First-principles data

Formula	Case	Theory	Remark	Result
formation of the neutral complex [Cd(SO4)(H2O)5] from [Cd(H2O)7]²⁺ and SO4²⁻ with release of 2 H2O in aqueous solution	ligand, in any protonation state: sulfate	LC-ωPBE-D3(BJ)/SMD//B3LYP-D4 with no outer waters	the same calculation in ωB97M-V/SMD missed its lab check; the method's mean absolute error on like measurements is 8.8 log units	log10 of the binding constant at 25 °C 11.5
displacement of one H2O from [Pt(H2O)4]²⁺(aq) by C3H3N2⁻(aq) to form [Pt(C3H4N2)(OH)(H2O)2]⁺(aq)	ligand, in any protonation state: imidazole	r2SCAN-D4/SMD//B3LYP-D4 with no outer waters	the same calculation in ωB97M-V/SMD missed its lab check; the method's mean absolute error on like measurements is 8.8 log units	log10 of the binding constant at 25 °C 37.1
aqueous-phase ligand exchange equilibrium [Bi(H2O)8]³⁺ + C3H4N2 ⇄ [Bi(C3H4N2)(H2O)7]³⁺ + H2O	ligand, in any protonation state: imidazole	LC-ωPBE-D3(BJ)/SMD//B3LYP-D4 with no outer waters	the same calculation in ωB97M-V/SMD missed its lab check; the method's mean absolute error on like measurements is 8.8 log units	log10 of the binding constant at 25 °C 4.6
[Fe(H2O)6]^3+ + NO3^- <=> [Fe(NO3)(H2O)5]^2+ + H2O (aqueous)	ligand, in any protonation state: nitrate	r2SCAN-D4/SMD//B3LYP-D4 with no outer waters	the same calculation in ωB97M-V/SMD missed its lab check; the method's mean absolute error on like measurements is 8.8 log units	log10 of the binding constant at 25 °C 7.4
[Ga(H2O)6]^3+ + CHN4^- <=> [Ga(CHN4)(H2O)5]^2+ + H2O (aqueous)	ligand, in any protonation state: tetrazolate	r2SCAN-D4/SMD//B3LYP-D4 with no outer waters	the same calculation in ωB97M-V/SMD missed its lab check; the method's mean absolute error on like measurements is 8.8 log units	log10 of the binding constant at 25 °C 9.6
[Co(H2O)6]^3+ + C3H3N2^- <=> [Co(C3H4N2)(OH)(H2O)4]^2+ + H2O (aqueous)	ligand, in any protonation state: pyrazole	PBE0-D3(BJ)/SMD//B3LYP-D4 with no outer waters	the same calculation in ωB97M-V/SMD missed its lab check; the method's mean absolute error on like measurements is 8.8 log units	log10 of the binding constant at 25 °C 34.4
displacement of one H2O from [In(H3SiO4)(H2O)5]²⁺(aq) by H3SiO4⁻(aq) to form [In(H3SiO4)2(H2O)4]⁺(aq)	ligand, in any protonation state: silicate	ωB97M-V/SMD//B3LYP-D4 with no outer waters	this method missed its lab check; the method's mean absolute error on like measurements is 8.1 log units	log10 of the binding constant at 25 °C 14.5; standard Gibbs energy of reaction at 25 °C -82.8 kJ/mol
the aqueous equilibrium [Pt(H2O)4]²⁺ + Cl⁻ ⇌ [PtCl(H2O)3]⁺ + H2O	-	r2SCAN-D4/SMD//B3LYP-D4 with no outer waters	the same calculation in ωB97M-V/SMD missed its lab check; the method's mean absolute error on like measurements is 8.8 log units	log10 of the binding constant at 25 °C 18.5